compound, case, method, remark, result
Ru(0001) (clean surface), "reaction HfCp(NMe2)3 → C11H22HfN3* + H* (by C-H scission; HfCp(NMe2)3 = (cyclopentadienyl)tris(dimethylamido)hafnium) at a full inhibitor layer of iodoethane (bound by EtI → C2H4* + I* + ½ H2; 2.5 per nm²), less one molecule per cell,, supercell area 1.57 nm², p_gas = 10 Pa", transition-state theory on optB88-vdW//r2SCAN+rVV10, not checked against measurements; assumes that the H is carried off; with estimated vibrations, "log10 of the net rate per site in s⁻¹, ignoring competing reactions (150 °C) 2.6; log10 of the net rate per site in s⁻¹, ignoring competing reactions (250 °C) 3.0; log10 of the net rate per site in s⁻¹, ignoring competing reactions (350 °C) 1.5"
rutile germanium dioxide, point defect Ta_Ge, DD-RSH-CAM, "spin-orbit coupling matters here, and is left out; less sure for a partly filled d or f shell; the host's gap may be too wide; this method missed its lab check", transition level above valence band (+1/0) 4.55 eV; transition level below conduction band (+1/0) 0.68 eV
gas-phase dissociative electron attachment e⁻ + GaH2Ph → GaHPh⁻ + H, -, CCSD(T)//ωB97X-D3(BJ), not checked against measurements, thermochemical threshold energy at 0 K 2.08 eV
IrO3 adsorbed on the Ir(111) surface, -, r2SCAN+rVV10//rev-vdW-DF2, the same calculation in rev-vdW-DF2 missed its lab check on binding energies, harmonic free energy of adsorption at 10 Pa (200 °C) -2.19 eV; harmonic free energy of adsorption at 10 Pa (300 °C) -1.91 eV; harmonic free energy of adsorption at 10 Pa (400 °C) -1.63 eV
N on O's site in a stack of amorphous Al2O3 between TiN(001) electrodes with 5.2 more O per nm², "1.9 Å from the electrode's outer plane at interface 1, at a site bonded to 2 Al + 1 Ti, 8.6×10¹³ per cm²", DFT (PBEsol), one site in one model; only its sign was checked against measurements, shift of the electron barrier (positive if the effective work function rises) 0.04 eV
amorphous phase of In-Ga-Zn-O with 1:2:1 cation stoichiometry, "O atom (bonded to 1 In and 2 Ga; 3.50 Å from the defect) at interstitial H (charge -1; as a hydroxyl; nearest metals In at 2.5 Å, In at 2.6 Å, In at 2.6 Å, Ga at 2.9 Å and In at 3.0 Å)", r2SCAN meta-GGA, "not checked against measurements; a learned potential made the glass; it may ionize in a larger cell; metals trap two of the electrons, and in HSE06 such forms are almost never as stable as charge +1; includes a lasting rearrangement of the glass; without the cell's charged background, about 0.2 eV higher per unit of positive charge; with the core hole its sign may differ", initial-state O 1s binding-energy shift (relative to its element's mean in the defect-free film) -0.04 eV; initial-state O 1s binding-energy shift (relative to the same atom without the defect) 0.10 eV
gaseous YBr2(NH2)⁺, "doublet, cation of: amidodibromoyttrium", ωB97X-D3(BJ), -, Hirshfeld charge on the Y atom 1.02 e; least positive Hirshfeld charge on one Br atom -0.15 e; most positive Hirshfeld charge on one Br atom -0.11 e; Hirshfeld charge on the amido ligand 0.23 e; Hirshfeld spin population on the Y atom 0.01; lowest Hirshfeld spin population on one Br atom 0.00
N_O defect in amorphous InGaZnO4 with a low mass density of 5.53 g cm⁻³, "O site, original bond lengths 1.96 Å (Zn), 2.05 Å (In), 2.07 Å (In)", r2SCAN meta-GGA, "a learned potential made the glass; not checked against measurements, and a related check on crystals missed; a single hole may be bound too weakly; one site in one model; includes a lasting rearrangement of the glass; the holes would rather be in the valence band", transition level below conduction band (+1/0) 1.35 eV; transition level above valence band (+1/0) -0.11 eV
reaction ScBr* → Sc* + Br* on Al/Sc-terminated Al3Sc(111) precovered with 12.1 N per nm², lateral cell area: 1.16 nm², optB88-vdW//rev-vdW-DF2, "this method puts whole depositions too far uphill; the surface itself rearranges; the layer rearranges into a higher form than its reference, and a lower one may exist; the layer rearranges into a lower form than its reference; an adsorbed state may be short-lived; the layer has a lower arrangement that the search missed; may include a further rebuilding of the surface", reaction energy (each species adsorbed separately) 0.32 eV
F-terminated Si(100)-(2×1) (one F per dimer atom), "one impact of a neutral 25 eV Ar atom, incident along the normal, on a line that passes 1.28 Å from F 1.5 Å above the top and 1.26 Å from Si at the top, slab at 0 K", PBEsol on r2SCAN geometries, "not checked against measurements; one trajectory, not a mean", "lasting energy change (of the relaxed slab and whatever left it, at rest, over the untouched slab and the free projectile) 1.92 eV"
SiO2 on Si0.75Ge0.25(001) pseudomorphic to Si, "Si dangling bond (backed by two Si and one Ge, a model of the Pb1 centre) near the interface, 1.0 Å into the Si0.75Ge0.25 from interface 1, total charge +1, reaction: Si-H + H in a bond of the channel → bare Si + H2", r2SCAN meta-GGA, one path at one site in one model; an end point may not be fully relaxed; the reactants have a lower arrangement; the same calculation in HSE06 missed its lab check, "energy of the initial state relative to the neutral dangling bond alone, H2 in the gas and a hole at the valence edge of Si0.75Ge0.25 0.37 eV"
beta-silicon nitride, "H_i-C_N associate, charge -1, spin 1/2, on the N site with 3 Si at a mean 1.74 Å, about Cs symmetry, nucleus: Si with 4 N at 1.73 to 1.84 Å, with the most spin, mean of 2 alike", PBEsol on HSE06 geometries, this charge is never the stable one, net spin on the atom (in its Voronoi cell) 0.194 electrons